DFT results

Al1 Ni4 Si1 (space group Pmc21, No. 26) was studied in r2SCAN, where its average volume per atom equals 10.9 Å³/atom.

Within r2SCAN, Co2 In1 Y2 (space group Immm, No. 71) is found to have a magnetic moment per atom of 0.40 μB/atom.

Within r2SCAN, Mg1 Ni1 Pd14 (space group Amm2, No. 38) is found to have an average volume per atom of 14.8 Å³/atom.

Y5SiTe5 (space group C2/m) was studied in r2SCAN+rVV10, where its resistivity–mean free path product along the worst axis equals 55.9 ×10⁻¹⁶ Ω m².

Ag1 Se3 Ta1 (space group Cmcm, No. 63) was studied in r2SCAN, where its optical dielectric constant (real part, 633 nm) equals 16 and its absorptive part ε_2 of the complex permittivity for 633 nm light equals 6.7.

Within r2SCAN, Co1 Dy1 Si1 (space group Pnma, No. 62) is found to have an interband imaginary permittivity ε″ at 0.5 eV of 40, an interband imaginary permittivity ε″ at 0.75 eV of 30, an interband imaginary permittivity ε″ at 1 eV of 28, an interband imaginary permittivity ε″ at 1.25 eV of 25, an interband imaginary permittivity ε″ at 1.5 eV of 20 and an interband imaginary permittivity ε″ at 2 eV of 16.

Sb1 Sc2 Se1 (space group P-6m2, No. 187) was studied in r2SCAN, where its average volume per atom equals 23.4 Å³/atom.

Bi1 Fe1 O5 Pa1 (space group C2/c, No. 15) was studied in r2SCAN+U, where its energy above the ground-state hull equals 201 meV per atom, its mass per unit volume equals 8.14 g/cm^3 and its DFT+SOC formation energy equals -2.331 eV/atom.

Within HSE06, Mo1 Np1 O6 Sc1 (space group P42nm, No. 102) is found to have a calculated smallest direct band-gap energy E_g,dir of 1.95 eV.

scheelite RaMoO4 was studied in r2SCAN shifted to the HSE06 gap, where its n_o(589 nm) equals 1.97 and its n (E ∥ c, λ = 589 nm) equals 1.94.

Within r2SCAN+U, Ge2 Mn2 O7 (space group C2/m, No. 12) is found to have a magnetic moment per atom of 0.00 μB/atom.

Within r2SCAN, Ce1 N4 Na2 Np1 (space group P2/m, No. 10) is found to have a Np 5f electron count per atom (filled states) of 3.8, a centroid of the occupied Np 5f PDOS (E_VBM = 0) of -1.24 eV, a N 2p electron count per atom (filled states) of 3.8 and a centroid of the occupied N 2p PDOS (E_VBM = 0) of -2.04 eV.

Co1 Eu2 O2 Se2 Zn1 (space group P3m1, No. 156) was studied in HSE06, where its calculated bandgap energy equals 0.88 eV.

calcium magnesium orthosilicate olivine was studied in r2SCAN, where its modulus of rigidity (G) equals 59.1 GPa, its elastic modulus equals 150 GPa, its Poisson's coefficient ν equals 0.27, its mass per unit volume equals 3.06 g/cm^3, its modulus of hydrostatic compression equals 110 GPa and its universal anisotropy index (5G_V/G_R + K_V/K_R − 6) equals 0.19. In the lab, it shows a shear modulus of 55.2 GPa (monticellite (olivine), single crystal, 298 K, isotropic average), a density of 3.046 g/cm³ (monticellite, 298 K) and a bulk modulus of 113 GPa (olivine, single crystal, 300 K, isothermal, K' fixed at 4, natural sample with minor Fe, high-pressure X-ray diffraction).

Fe1 Ge1 Rh1 Ru1 (space group F-43m, No. 216) was studied in r2SCAN, where its distance between the nearest iron and ruthenium atoms equals 2.59 Å, its distance between the nearest rhodium and germanium atoms equals 2.59 Å and its distance between the nearest ruthenium and germanium atoms equals 2.59 Å.

K5 Na1 O2 Se1 (space group P4/mmm, No. 123) was studied in r2SCAN+SOC, where its energy separation of the spin-split valence bands equals 0.00 meV, its valence-band spin-splitting coefficient α equals 0.00 eV Å, its spin-orbit-induced spin splitting in the conduction band equals 0.00 meV and its k-linear conduction-band spin-splitting coefficient equals 0.00 eV Å.